Relaxed structures from a DFT study of interstitial N in Al2SbAs (P-4m2)

They can include metastable forms and reference structures, such as a clean host or a free molecule. Learned potentials proposed many of the starting structures, and made any amorphous part.

A periodic cell (Al24As12NSb12, charge -3), relaxed in r2SCAN+rVV10:
49
Lattice="-4.1789 -8.3578 -5.9181 4.1789 -8.3578 5.9181 -8.3578 4.1789 5.9181" pbc="T T T"
As -2.221 -10.568 -3.008
As -6.315 -6.303 -3.014
As -2.243 -6.175 -2.989
Al -1.616 -8.378 -1.939
Al -6.298 -4.195 -1.689
Al -2.159 -12.554 -1.607
Al -2.152 -4.174 -1.592
Al -6.287 -8.348 -1.522
Sb -3.987 -8.367 -0.196
Sb -8.425 -4.18 -0.25
Sb -0.038 -12.497 -0.048
Sb -4.251 -4.175 0.01
Sb -0.036 -4.215 -0.021
Sb -8.36 -8.134 0.109
Sb -0.038 -8.339 0.194
Al -0.072 -14.603 1.53
Al -4.215 -10.379 1.497
Al -4.167 -6.367 1.515
Al -0.022 -10.457 1.637
Al -4.219 -2.061 1.6
Al -0.084 -2.119 1.57
Al -0.039 -6.24 1.684
Al -8.371 -5.795 1.863
Al -8.386 -2.581 1.873
As -6.338 -10.433 2.845
As -2.133 -10.449 2.924
As -6.168 -6.39 2.936
N -8.371 -4.191 2.921
As 2.084 -10.462 2.961
As -2.142 -6.258 2.996
As -2.144 -2.072 2.968
As -6.226 -1.933 2.978
Al -6.782 -4.173 3.994
Al -6.335 -12.522 4.159
Al -6.228 -8.413 4.313
Al 2.072 -8.356 4.282
Al -2.209 -8.374 4.351
Al -2.248 -4.165 4.353
Al -6.218 0.085 4.358
Sb -4.455 -4.168 5.777
Sb -0.03 -8.36 5.867
Sb -0.089 -4.186 5.899
Sb -4.234 -8.579 6.032
Al -4.259 -6.291 7.354
Al -4.241 -2.052 7.357
Al -0.071 -6.275 7.49
As -2.194 -6.268 8.791
As -6.262 -2.083 8.871
Sb -4.185 -4.189 11.795

A periodic cell (Al24As12NSb12, charge -1), relaxed in r2SCAN+rVV10 with forces of up to 0.17 eV/Å left:
49
Lattice="-4.1789 -8.3578 -5.9181 4.1789 -8.3578 5.9181 -8.3578 4.1789 5.9181" pbc="T T T"
Al -4.163 -6.732 -3.914
N -4.14 -8.345 -2.954
As -6.383 -6.157 -2.938
Al -5.764 -8.363 -1.888
Al -2.549 -8.347 -1.869
Al -2.074 -12.631 -1.604
Al -6.295 -4.165 -1.533
Al -2.063 -4.057 -1.549
Sb -8.115 -8.368 -0.158
Sb -0.248 -8.339 -0.127
Sb -0.003 -12.818 0.037
Sb -4.183 -12.507 -0.021
Sb -4.181 -4.207 0.029
Sb -8.393 -4.175 0.064
Sb -4.175 -8.346 0.239
Al -0.063 -10.508 1.517
Al -8.308 -6.376 1.548
Al -0.051 -6.192 1.521
Al -4.215 -2.115 1.611
Al -8.34 -2.046 1.626
Al -4.148 -10.477 1.657
Al -4.173 -6.238 1.716
Al 0.032 -1.593 1.986
As -6.267 -10.465 2.924
As -2.063 -10.47 3.005
As -10.303 -6.401 2.985
As -6.29 -6.267 3.021
As -2.056 -6.257 3
As -2.176 -2.205 2.967
As -6.282 -2.068 3.008
As -10.337 -1.918 3.024
Al 2.006 -8.344 4.145
Al -6.186 -12.558 4.217
Al -6.28 -8.404 4.325
Al -2.051 -8.357 4.316
Al -6.378 -4.172 4.368
Al -2.132 -4.197 4.358
Al -6.192 0.039 4.383
Sb -4.159 -8.364 5.888
Sb 0.045 -8.377 5.912
Sb -4.245 -4.188 5.928
Sb -8.322 0.278 5.965
Al -4.169 -2.032 7.427
Al -4.194 -6.279 7.495
Al -0.009 -6.25 7.464
As -6.324 -6.271 8.789
As -2.082 -6.302 8.82
As -6.302 -2.075 8.754
Sb -4.194 -4.206 11.533

A periodic cell (Al24As12NSb12, charge -1, atomic moments summing to 0.9 μB), relaxed in r2SCAN+rVV10 with forces of up to 0.23 eV/Å left:
49
Lattice="-4.1789 -8.3578 -5.9181 4.1789 -8.3578 5.9181 -8.3578 4.1789 5.9181" pbc="T T T"
Al -4.154 -6.751 -3.972
N -4.13 -8.361 -2.976
As -6.374 -6.165 -2.957
Al -5.75 -8.368 -1.945
Al -2.543 -8.346 -1.92
Al -2.062 -12.618 -1.596
Al -6.286 -4.177 -1.542
Al -2.004 -4.079 -1.546
Sb -8.065 -8.361 -0.112
Sb -0.286 -8.355 -0.061
Sb -4.155 -4.204 0.008
Sb -0.025 -12.806 0.074
Sb -8.381 -4.174 0.054
Sb -4.183 -8.335 0.275
Al -0.075 -10.538 1.516
Al -0.06 -6.173 1.508
Al -8.282 -6.339 1.563
Al -4.212 -2.112 1.588
Al -8.339 -2.047 1.61
Al -4.166 -10.5 1.685
Al -4.178 -6.193 1.739
Al 0.041 -1.606 1.936
As 2.023 -10.457 2.88
As -2.177 -2.207 2.944
As -6.277 -10.466 2.956
As -2.07 -10.471 3.008
As -10.293 -6.402 2.969
As -6.287 -6.257 3.039
As -2.056 -6.248 3.005
As -6.274 -2.074 2.989
As -10.335 -1.927 3.007
Al -6.209 -12.57 4.242
Al 2.018 -8.347 4.152
Al -2.063 -8.356 4.317
Al -6.315 -8.395 4.357
Al -6.426 -4.157 4.362
Al -2.158 -4.186 4.36
Al -6.159 0.025 4.352
Sb -4.167 -8.357 5.887
Sb 0.037 -8.369 5.9
Sb -4.28 -4.189 5.935
Sb -0.018 -4.142 5.89
Sb -8.261 0.269 5.985
Al -4.209 -6.285 7.505
Al -0.012 -6.245 7.455
Al -4.168 -2.05 7.457
As -2.076 -6.298 8.82
As -6.313 -2.075 8.763
Sb -4.207 -4.184 11.557

A periodic cell (Al24As12NSb12, charge +1), relaxed in r2SCAN+rVV10 with forces of up to 0.12 eV/Å left:
49
Lattice="-4.1789 -8.3578 -5.9181 4.1789 -8.3578 5.9181 -8.3578 4.1789 5.9181" pbc="T T T"
N -4.136 -8.35 -4.545
Al -4.126 -6.724 -3.744
As -2.024 -10.475 -2.853
As -6.331 -6.251 -2.815
Al -2.047 -12.628 -1.629
Al -6.307 -8.385 -1.514
Al -1.992 -8.375 -1.539
Al -6.301 -4.16 -1.493
Al -2.064 -4.1 -1.463
Sb -4.112 -12.572 -0.025
Sb -8.387 -8.33 0.043
Sb -4.133 -8.318 -0.026
Sb -8.411 -4.165 0.087
Sb -4.194 -4.162 0.075
Sb 0.018 -3.879 0.088
Al -4.062 -10.44 1.486
Al -0.04 -6.169 1.496
Al 0.027 -10.636 1.615
Al -4.169 -6.281 1.628
Al -8.332 -2.05 1.63
Al -8.361 -6.277 1.652
Al -4.166 -2.091 1.682
Al 0.031 -1.758 1.814
As -6.157 -10.416 2.785
As -2.055 -6.287 2.948
As -2.048 -10.503 2.964
As -6.264 -6.291 2.988
As -6.274 -2.059 3.026
As -2.094 -2.101 3.046
As -10.309 -2.024 3.138
Al -6.069 -12.465 4.14
Al 1.892 -8.32 4.122
Al -6.198 -8.429 4.265
Al -2.017 -8.378 4.302
Al -6.248 -4.193 4.33
Al -2.043 -4.213 4.325
Al -6.291 0.05 4.365
Sb -8.36 -11.933 5.36
Sb -8.29 -8.867 5.865
Sb -4.129 -8.378 5.887
Sb -4.141 -4.202 5.894
Sb 0.044 -8.388 5.959
Sb -8.299 -4.271 5.976
Al -4.153 -2.105 7.446
Al -4.141 -6.283 7.468
Al 0.046 -6.269 7.507
As -6.307 -2.069 8.719
As -6.229 -6.323 8.848
As -2.063 -6.266 8.848

A periodic cell (Al24As12NSb12, charge +1, atomic moments summing to 1 μB), relaxed in r2SCAN+rVV10 with forces of up to 0.15 eV/Å left:
49
Lattice="-4.1789 -8.3578 -5.9181 4.1789 -8.3578 5.9181 -8.3578 4.1789 5.9181" pbc="T T T"
N -4.138 -8.324 -4.627
Al -4.132 -6.61 -3.95
As -2.03 -10.463 -2.828
As -6.296 -6.263 -2.825
As -1.981 -6.248 -2.794
Al -2.035 -12.606 -1.56
Al -6.295 -8.358 -1.497
Al -2 -8.37 -1.509
Al -6.286 -4.16 -1.516
Al -2.073 -4.14 -1.493
Sb -4.134 -12.558 0.011
Sb -4.141 -8.331 0.027
Sb 0.043 -12.865 0.079
Sb 0.061 -8.358 0.093
Sb -8.386 -8.338 0.056
Sb -8.407 -4.182 0.08
Sb -4.19 -4.175 0.081
Sb 0.022 -3.856 0.083
Al -0.003 -10.588 1.55
Al -4.082 -10.443 1.549
Al -0.038 -6.117 1.526
Al -8.348 -2.061 1.636
Al -8.367 -6.282 1.667
Al -4.184 -6.277 1.661
Al -4.159 -2.091 1.674
Al 0.033 -1.725 1.803
As -6.195 -10.437 2.862
As -2.044 -10.479 2.979
As -6.279 -6.301 3.019
As -2.059 -6.253 2.972
As -6.271 -2.082 3.011
As -2.093 -2.064 3.054
Al 1.888 -8.421 4.042
Al -6.011 -12.582 4.076
Al -6.248 -8.423 4.341
Al -2.007 -8.364 4.302
Al -6.265 -4.192 4.338
Al -2.051 -4.181 4.34
Al -6.283 0.016 4.361
Sb -8.339 -12.049 5.234
Sb -4.115 -8.393 5.883
Sb 0.094 -8.402 5.931
Sb -4.156 -4.198 5.912
Al -4.136 -6.305 7.457
Al 0.102 -6.295 7.489
Al -4.165 -2.105 7.472
As -6.25 -6.378 8.792
As -2.021 -6.349 8.792
As -6.296 -2.068 8.786

A periodic cell (Al24As12NSb12, charge -2, atomic moments summing to 0.5 μB), relaxed in r2SCAN+rVV10:
49
Lattice="-4.1789 -8.3578 -5.9181 4.1789 -8.3578 5.9181 -8.3578 4.1789 5.9181" pbc="T T T"
Al -4.164 -6.756 -3.951
N -4.144 -8.358 -2.955
As -6.38 -6.166 -2.945
Al -5.763 -8.372 -1.886
Al -2.549 -8.348 -1.872
Al -2.046 -12.613 -1.596
Al -6.294 -4.168 -1.546
Al -2.037 -4.076 -1.541
Sb -8.123 -8.365 -0.165
Sb -0.23 -8.346 -0.124
Sb -4.178 -12.504 -0.02
Sb -4.18 -4.208 0.023
Sb -0.008 -12.788 0.078
Sb -8.394 -4.175 0.051
Sb 0.04 -3.922 0.081
Sb -4.171 -8.342 0.23
Al -0.048 -10.49 1.491
Al -8.308 -6.372 1.542
Al -0.039 -6.21 1.492
Al -8.35 -2.055 1.623
Al -4.217 -2.112 1.606
Al -4.152 -10.467 1.657
Al -4.176 -6.24 1.713
Al 0.029 -1.597 1.954
As -6.267 -10.458 2.936
As 2.03 -10.45 2.888
As -2.057 -10.468 2.994
As -10.306 -6.396 2.975
As -6.285 -6.262 3.017
As -2.048 -6.258 2.99
As -2.178 -2.206 2.955
As -6.283 -2.072 2.997
As -10.349 -1.926 3.016
Al -6.218 -12.557 4.231
Al 2.029 -8.342 4.162
Al -6.307 -8.389 4.345
Al -2.058 -8.359 4.31
Al -2.123 -4.197 4.349
Al -6.373 -4.17 4.374
Al -6.215 0.021 4.397
Sb -4.161 -8.364 5.889
Sb 0.038 -8.37 5.907
Sb -4.231 -4.188 5.93
Al -4.17 -2.025 7.431
Al -4.202 -6.28 7.505
Al -0.018 -6.248 7.471
As -2.088 -6.304 8.834
As -6.302 -2.075 8.77
Sb -4.199 -4.177 11.573

A periodic cell (Al24As12NSb12, atomic moments summing to 0.5 μB), relaxed in r2SCAN+rVV10 with forces of up to 0.14 eV/Å left:
49
Lattice="-4.1789 -8.3578 -5.9181 4.1789 -8.3578 5.9181 -8.3578 4.1789 5.9181" pbc="T T T"
N -4.13 -8.344 -4.585
Al -4.126 -6.629 -3.969
As -2.023 -10.477 -2.825
As -6.293 -6.254 -2.837
As -1.989 -6.217 -2.804
Al -2.021 -12.621 -1.562
Al -6.297 -8.36 -1.517
Al -1.995 -8.354 -1.533
Al -6.291 -4.158 -1.515
Al -2.065 -4.111 -1.498
Sb -4.126 -12.558 0
Sb -4.136 -8.32 -0.008
Sb 0.041 -12.892 0.078
Sb 0.049 -8.36 0.082
Sb -8.375 -8.344 0.058
Sb -8.395 -4.177 0.082
Sb -4.187 -4.167 0.069
Sb 0.013 -3.836 0.078
Al 0.001 -10.599 1.536
Al -4.087 -10.427 1.53
Al -0.027 -6.103 1.511
Al -4.179 -6.276 1.643
Al -8.348 -2.062 1.643
Al -8.362 -6.279 1.667
Al -4.158 -2.088 1.67
Al 0.041 -1.727 1.824
As -6.172 -10.433 2.847
As -2.047 -10.477 2.966
As -6.269 -6.304 3.019
As -2.058 -6.259 2.961
As -6.267 -2.08 3.019
As -2.093 -2.087 3.055
Al -6.053 -12.557 4.122
Al 1.909 -8.392 4.081
Al -6.253 -8.435 4.341
Al -2.019 -8.368 4.305
Al -2.057 -4.194 4.349
Al -6.26 -4.195 4.352
Al -6.28 0.026 4.37
Sb -4.126 -8.391 5.89
Sb 0.069 -8.399 5.929
Sb -4.151 -4.204 5.926
Al -4.141 -6.307 7.481
Al 0.09 -6.293 7.491
Al -4.158 -2.107 7.49
As -6.269 -6.355 8.791
As -2.016 -6.332 8.806
As -6.31 -2.06 8.765
Sb -4.169 -3.799 11.163

A periodic cell (Al24As12NSb12, charge +2, atomic moments summing to 0.5 μB), relaxed in r2SCAN+rVV10:
49
Lattice="-4.1789 -8.3578 -5.9181 4.1789 -8.3578 5.9181 -8.3578 4.1789 5.9181" pbc="T T T"
N -4.137 -8.335 -4.565
Al -4.127 -6.7 -3.755
As -2.026 -10.468 -2.85
As -6.33 -6.255 -2.809
Al -2.067 -12.623 -1.625
Al -6.306 -8.378 -1.511
Al -1.998 -8.39 -1.525
Al -6.288 -4.165 -1.493
Al -2.067 -4.125 -1.465
Sb -8.394 -8.321 0.046
Sb -4.141 -8.327 0.005
Sb -8.408 -4.162 0.088
Sb -4.186 -4.169 0.091
Sb 0.037 -3.89 0.096
Al -4.057 -10.455 1.502
Al -0.053 -6.182 1.505
Al 0.024 -10.643 1.628
Al -4.176 -6.283 1.647
Al -8.331 -2.044 1.626
Al -8.363 -6.272 1.653
Al -4.17 -2.088 1.681
Al 0.028 -1.751 1.808
As -6.168 -10.411 2.796
As -2.045 -10.509 2.978
As -6.274 -6.285 2.991
As -2.057 -6.287 2.957
As -6.276 -2.053 3.019
As -2.102 -2.083 3.046
As -10.298 -2.05 3.149
Al -6.03 -12.478 4.108
Al 1.874 -8.345 4.089
Al -6.198 -8.417 4.27
Al -2.014 -8.38 4.301
Al -6.26 -4.183 4.312
Al -2.046 -4.207 4.315
Al -6.288 0.052 4.348
Sb -8.351 -11.911 5.348
Sb -8.296 -8.848 5.864
Sb -4.125 -8.376 5.882
Sb -4.156 -4.191 5.884
Sb 0.05 -4.216 5.902
Sb 0.059 -8.387 5.954
Sb -8.292 -4.277 5.993
Al -4.157 -2.1 7.437
Al -4.134 -6.278 7.452
Al 0.057 -6.274 7.506
As -6.302 -2.073 8.73
As -6.214 -6.342 8.848
As -2.061 -6.269 8.836

A periodic cell (Al24As12NSb12, charge +2, atomic moments summing to 0.5 μB), relaxed in r2SCAN+rVV10:
49
Lattice="-4.1789 -8.3578 -5.9181 4.1789 -8.3578 5.9181 -8.3578 4.1789 5.9181" pbc="T T T"
Sb -4.136 -8.33 -5.838
As -6.279 -6.246 -2.96
Al -6.123 -8.359 -1.65
Al -1.838 -8.366 -1.652
Al -6.246 -4.157 -1.613
Al -2.252 -12.452 -1.409
Al -2.038 -4.239 -1.43
Sb -8.251 -8.412 -0.069
Sb -3.966 -8.4 -0.074
Sb -8.345 -4.167 -0.02
Sb -4.197 -4.187 0.037
Sb -0.068 -12.506 0.084
Al -8.347 -6.305 1.529
Al -4.124 -6.346 1.516
Al -8.366 -2.042 1.541
Al -4.132 -2.023 1.532
Al -4.211 -10.433 1.583
Al 0.028 -14.606 1.687
Al 0.055 -10.448 1.72
Al 0.091 -6.244 1.688
Al 0.071 -2.078 1.653
As -6.254 -6.386 2.824
As -6.261 -1.998 2.836
As -2.114 -10.426 2.945
As -2.071 -6.297 2.893
As -2.06 -2.054 2.903
As -6.271 -10.417 3.015
As -10.351 -6.299 2.994
As -10.362 -2.061 3.008
As 2.061 -10.492 3.189
As 2.063 -6.182 3.182
Al -5.795 -4.188 3.768
Al -2.409 -4.177 4.17
Al -2.115 -8.331 4.284
Al -6.22 -0.017 4.331
Al -6.282 -12.523 4.351
Al -6.36 -8.327 4.369
Al 2.106 -8.332 4.461
N -4.182 -4.175 4.624
Sb -4.22 -8.28 5.881
Sb -0.056 -8.304 5.901
Sb -0.33 -4.148 5.918
Sb -7.858 -4.184 5.998
Sb -8.245 -0.003 5.988
Sb -4.861 -4.16 6.513
Al -0.03 -6.232 7.505
Al -4.243 -6.473 7.771
Al -4.244 -1.832 7.764
As -2.08 -6.262 8.936

A periodic cell (Al48As24NSb24, charge -1, atomic moments summing to 1 μB), relaxed in r2SCAN+rVV10 with forces of up to 0.13 eV/Å left:
97
Lattice="0 8.3578 11.8363 8.3578 -12.5367 0 8.3578 12.5367 0" pbc="T T T"
Sb 4.156 -0.007 0.006
Sb 8.367 -0.011 0.006
Sb 12.581 -0.006 0.014
Sb 8.367 4.227 0.016
Sb 8.379 -8.616 0.073
Sb 8.373 8.611 0.102
Al 8.375 -6.394 1.56
Al 4.245 -2.122 1.578
Al 8.38 -2.121 1.599
Al 12.52 -2.121 1.588
Al 4.241 2.121 1.559
Al 8.382 2.093 1.601
Al 12.524 2.116 1.578
Al 4.197 6.265 1.579
Al 12.559 6.262 1.581
Al 8.376 6.379 1.57
Al 8.38 -10.945 1.915
Al 8.38 10.957 1.91
As 6.29 -6.25 2.946
As 10.46 -6.247 2.941
As 2.231 2.219 2.948
As 6.289 6.241 2.943
As 10.46 6.237 2.941
N 8.385 12.539 2.94
As 6.3 -2.08 2.963
As 10.453 -2.076 2.966
As 6.297 2.077 2.951
As 10.455 2.065 2.959
As 14.549 2.21 2.951
As 6.189 10.328 2.955
As 10.585 10.323 2.951
Al 6.794 12.542 3.998
Al 9.967 12.542 3.979
Al 6.281 -4.172 4.313
Al 10.471 -4.17 4.311
Al 6.181 0.002 4.338
Al 2.144 4.234 4.333
Al 6.291 4.159 4.308
Al 10.459 4.153 4.305
Al 14.611 4.224 4.33
Al 6.257 8.302 4.327
Al 10.487 8.298 4.323
Al 10.557 -0.003 4.371
Sb 3.929 0.022 5.813
Sb 12.827 0.023 5.771
Sb 8.375 -4.18 5.904
Sb 8.353 0.002 5.866
Sb 0.017 4.165 5.896
Sb 4.223 4.176 5.934
Sb 8.374 4.173 5.915
Sb 12.525 4.156 5.928
Sb 12.557 8.335 5.932
Sb 4.185 8.354 5.937
Sb 8.373 8.369 5.906
Sb 8.412 12.541 6.182
Al 4.234 10.532 7.425
Al 12.476 10.489 7.441
Al 8.379 -6.279 7.486
Al 8.368 -2.073 7.476
Al 12.578 2.02 7.476
Al 4.157 2.056 7.499
Al 8.375 2.063 7.492
Al 12.532 6.239 7.508
Al 4.224 6.258 7.515
Al 8.379 6.277 7.499
Al 8.368 10.382 7.612
Al 8.38 14.698 7.612
As 6.23 -2.042 8.779
As 10.497 -2.048 8.787
As 2.126 6.247 8.837
As 14.627 6.248 8.834
As 6.284 2.043 8.854
As 10.463 2.047 8.85
As 6.303 6.265 8.886
As 10.453 6.257 8.886
As 6.252 10.427 8.907
As 10.471 10.418 8.924
As 6.271 14.67 8.919
As 10.47 14.677 8.939
Al 2.165 8.38 10.104
Al 14.557 8.38 10.096
Al 10.419 -0.029 10.245
Al 6.293 4.143 10.206
Al 10.454 4.136 10.208
Al 10.445 12.548 10.239
Al 6.295 12.551 10.231
Al 6.321 -0.034 10.254
Al 2.076 4.23 10.301
Al 14.674 4.222 10.292
Al 6.258 8.343 10.268
Al 10.481 8.329 10.276
Sb 8.358 -4.154 11.536
Sb 8.374 4.109 11.828
Sb 4.218 4.166 11.814
Sb 12.533 4.168 11.814
Sb 12.548 12.545 11.804
Sb 4.192 12.554 11.796

A periodic cell (Al48As24NSb24, charge -3), relaxed in r2SCAN+rVV10:
97
Lattice="0 8.3578 11.8363 8.3578 -12.5367 0 8.3578 12.5367 0" pbc="T T T"
Sb 12.537 -4.208 0.004
Sb 0.037 -0.013 0.023
Sb 8.317 -0.012 0.028
Sb 12.534 -0.009 0.003
Sb 12.536 4.195 0.008
Sb 4.18 -3.953 0.149
Sb 4.179 3.948 0.135
Al 4.18 6.176 1.54
Al 12.537 6.35 1.542
Al 8.329 -10.421 1.591
Al 8.36 -6.274 1.594
Al 8.391 -2.125 1.613
Al 12.539 -2.103 1.609
Al 8.387 2.118 1.593
Al 12.537 2.089 1.6
Al 8.357 6.265 1.594
Al 8.328 10.414 1.613
Al 4.184 -1.589 1.88
Al 4.181 1.588 1.881
As 6.259 -6.309 2.95
N 4.185 -0.001 2.944
As 10.456 -6.239 2.951
As 6.37 -2.209 2.97
As 10.468 -2.075 2.976
As 10.466 2.065 2.959
As 14.607 2.067 2.959
As 1.99 2.203 2.952
As 6.369 2.207 2.955
As 10.457 6.228 2.951
As 6.26 6.299 2.951
As 10.351 10.329 2.965
As 6.251 10.464 2.978
Al 2.602 0.001 4.016
Al 5.762 0.004 4.022
Al 6.296 -4.234 4.324
Al 10.442 -4.168 4.326
Al 2.061 4.219 4.321
Al 6.297 4.223 4.323
Al 10.447 4.151 4.314
Al 14.626 4.152 4.314
Al 10.42 8.305 4.323
Al 6.276 8.37 4.326
Al 10.374 0.001 4.383
Al 6.343 12.539 4.384
Sb 8.127 0.014 5.76
Sb 8.59 12.55 5.76
Sb 8.364 -4.187 5.947
Sb 12.537 -0.005 5.905
Sb 4.179 4.163 5.903
Sb 8.378 4.168 5.937
Sb 12.537 4.176 5.921
Sb 16.697 4.167 5.935
Sb 4.181 8.355 5.926
Sb 8.354 8.35 5.948
Sb 12.536 8.368 5.909
Sb 4.178 -0.004 6.154
Al 8.334 -1.998 7.436
Al 8.382 10.54 7.438
Al 8.346 -6.289 7.52
Al 8.347 2.01 7.472
Al 12.538 2.072 7.515
Al 4.178 6.25 7.512
Al 8.369 6.249 7.523
Al 12.537 6.28 7.511
Al 4.179 10.457 7.522
Al 8.371 14.545 7.471
Al 4.179 2.126 7.597
Al 12.537 10.407 7.601
As 10.405 -2.044 8.829
As 6.308 10.492 8.829
As 6.295 -2.114 8.908
As 6.286 2.131 8.914
As 10.444 2.055 8.864
As 2.071 6.232 8.864
As 6.285 6.234 8.865
As 10.455 6.264 8.894
As 14.618 6.263 8.894
As 10.419 10.422 8.908
As 6.273 14.591 8.864
As 10.43 14.667 8.915
Al 2.051 8.373 10.136
Al 6.303 8.373 10.14
Al 6.259 0.013 10.23
Al 10.456 4.145 10.222
Al 14.619 4.144 10.222
Al 10.453 12.549 10.23
Al 10.525 -0.008 10.291
Al 2.151 4.191 10.323
Al 6.207 4.191 10.323
Al 10.411 8.347 10.278
Al 14.656 8.346 10.277
Al 6.189 12.529 10.291
Sb 4.177 8.367 11.583
Sb 8.358 0.007 11.808
Sb 8.378 4.171 11.822
Sb 8.356 12.546 11.809
Sb 8.339 16.71 11.822

A periodic cell (Al48As24NSb24, charge -2, atomic moments summing to 0.5 μB), relaxed in r2SCAN+rVV10 with forces of up to 0.23 eV/Å left:
97
Lattice="0 8.3578 11.8363 8.3578 -12.5367 0 8.3578 12.5367 0" pbc="T T T"
Sb 4.152 -0.009 0.007
Sb 12.578 -0.01 0.004
Sb 8.366 -8.604 0.091
Sb 8.365 8.608 0.111
Al 8.364 -6.379 1.536
Al 8.364 6.373 1.534
Al 4.224 -2.123 1.584
Al 8.365 -2.114 1.584
Al 12.509 -2.121 1.585
Al 4.221 2.12 1.568
Al 8.366 2.101 1.577
Al 12.511 2.119 1.566
Al 4.182 6.265 1.573
Al 12.545 6.264 1.572
Al 8.367 -10.958 1.889
Al 8.368 10.962 1.887
As 6.281 -6.244 2.933
As 10.447 -6.242 2.934
As 6.295 2.074 2.941
As 10.438 2.075 2.939
As 2.205 2.207 2.94
As 14.527 2.205 2.939
As 6.281 6.241 2.927
As 10.447 6.24 2.927
As 6.173 10.332 2.946
As 10.562 10.331 2.947
N 8.369 12.538 2.931
As 6.295 -2.08 2.954
As 10.437 -2.077 2.952
Al 6.774 12.539 3.991
Al 9.959 12.54 3.992
Al 6.271 -4.171 4.308
Al 10.461 -4.168 4.307
Al 6.193 0.002 4.339
Al 10.54 0.003 4.339
Al 2.129 4.225 4.312
Al 6.28 4.163 4.294
Al 10.451 4.162 4.294
Al 14.602 4.224 4.313
Al 6.25 8.308 4.311
Al 10.483 8.307 4.31
Sb 3.949 0.016 5.773
Sb 12.784 0.017 5.774
Sb 8.367 -4.181 5.901
Sb 8.367 -0.002 5.873
Sb 0.008 4.165 5.884
Sb 4.212 4.165 5.917
Sb 8.366 4.175 5.902
Sb 12.52 4.166 5.917
Sb 4.181 8.349 5.928
Sb 12.551 8.348 5.928
Sb 8.367 8.37 5.893
Sb 8.364 12.536 6.16
Al 4.219 10.521 7.429
Al 12.51 10.519 7.428
Al 8.366 -6.282 7.487
Al 8.365 -2.08 7.487
Al 4.175 2.028 7.468
Al 12.559 2.029 7.469
Al 8.368 2.072 7.49
Al 4.205 6.248 7.501
Al 12.525 6.248 7.502
Al 8.365 6.278 7.49
Al 8.364 10.39 7.597
Al 8.365 14.687 7.591
As 6.238 -2.05 8.799
As 10.492 -2.049 8.799
As 6.279 2.055 8.845
As 10.456 2.056 8.846
As 2.117 6.243 8.835
As 14.614 6.243 8.834
As 6.288 6.264 8.874
As 10.442 6.262 8.873
As 6.249 10.423 8.896
As 10.48 10.424 8.896
As 6.26 14.675 8.901
As 10.473 14.677 8.898
Al 2.15 8.374 10.112
Al 14.582 8.374 10.112
Al 6.282 4.145 10.203
Al 10.447 4.146 10.205
Al 6.284 12.555 10.211
Al 10.448 12.558 10.211
Al 6.341 -0.017 10.255
Al 10.393 -0.017 10.257
Al 2.047 4.211 10.295
Al 6.248 8.343 10.261
Al 10.48 8.342 10.26
Al 6.325 16.748 10.295
Sb 8.367 -4.164 11.55
Sb 8.364 4.128 11.82
Sb 4.204 4.171 11.803
Sb 12.526 4.172 11.804
Sb 8.365 8.35 11.827
Sb 4.188 12.548 11.787
Sb 12.547 12.547 11.785
Sb 8.366 12.577 11.823

A periodic cell (Al48As24NSb24, charge +1), relaxed in r2SCAN+rVV10:
97
Lattice="0 8.3578 11.8363 8.3578 -12.5367 0 8.3578 12.5367 0" pbc="T T T"
Sb 8.357 -4.346 0.029
Sb 4.173 -4.177 0.005
Sb 12.539 -4.178 0.005
Sb 4.173 0.003 0.032
Sb 8.359 -0.024 0.024
Sb 12.546 0 0.033
Sb 8.356 8.655 0.074
N 8.371 12.56 1.34
Al 8.357 -6.482 1.634
Al 8.358 -2.164 1.598
Al 4.156 -2.104 1.615
Al 12.556 -2.106 1.619
Al 4.191 2.112 1.596
Al 8.361 2.122 1.583
Al 12.531 2.113 1.595
Al 4.191 6.258 1.583
Al 12.522 6.258 1.58
Al 8.359 6.407 1.554
Al 8.36 10.797 1.77
Al 8.367 -10.876 2.106
As 6.255 -6.318 2.95
As 6.262 -2.094 2.948
As 6.276 2.099 2.949
As 10.445 2.1 2.95
As 6.281 6.274 2.935
As 10.435 6.274 2.938
As 10.457 -6.32 2.952
As 10.45 -2.096 2.951
As 6.243 10.44 3.02
As 10.474 10.437 3.023
As 2.184 2.128 3.075
As 14.543 2.125 3.067
Al 6.265 -4.192 4.291
Al 10.449 -4.194 4.295
Al 6.265 0.007 4.304
Al 10.454 0.007 4.304
Al 6.285 4.19 4.31
Al 10.432 4.19 4.311
Al 6.271 8.334 4.327
Al 10.445 8.332 4.329
Al 2.134 -0.009 4.37
Al 14.589 -0.007 4.369
Al 2.122 4.206 4.411
Al 14.596 4.204 4.404
Sb 8.356 -4.188 5.876
Sb 4.202 0.045 5.933
Sb 8.36 0.036 5.879
Sb 12.521 0.05 5.929
Sb 8.358 4.19 5.922
Sb 4.181 8.332 5.899
Sb 12.537 8.332 5.894
Sb 8.357 8.354 5.925
Sb 8.361 12.55 5.919
Sb 4.229 4.181 5.959
Sb 12.491 4.186 5.955
Sb 8.357 16.719 5.95
Al 8.361 -2.074 7.418
Al 4.26 10.463 7.424
Al 12.466 10.456 7.425
Al 8.357 -6.242 7.503
Al 8.359 2.098 7.51
Al 4.213 6.275 7.53
Al 8.359 6.275 7.528
Al 12.504 6.279 7.525
Al 8.36 10.449 7.51
Al 8.358 14.628 7.538
Al 4.189 2.102 7.566
Al 12.529 2.105 7.562
As 6.208 -2.042 8.709
As 10.515 -2.041 8.708
As 6.294 2.081 8.906
As 10.423 2.08 8.905
As 2.093 6.281 8.858
As 6.283 6.27 8.913
As 10.434 6.269 8.911
As 14.62 6.277 8.857
As 6.279 10.449 8.879
As 10.441 10.449 8.877
As 6.275 14.663 8.908
As 10.44 14.666 8.908
Al 2.292 8.442 10.058
Al 14.423 8.437 10.055
Al 6.248 -0.053 10.191
Al 10.47 -0.054 10.191
Al 6.276 12.551 10.232
Al 10.443 12.551 10.23
Al 2.059 4.225 10.284
Al 6.27 4.166 10.264
Al 10.442 4.166 10.261
Al 14.652 4.222 10.283
Al 6.273 8.366 10.261
Al 10.444 8.365 10.258
Sb 8.357 -3.563 11.248
Sb 8.359 -0.466 11.771
Sb 4.174 12.534 11.815
Sb 12.544 12.535 11.813
Sb 8.36 12.608 11.832
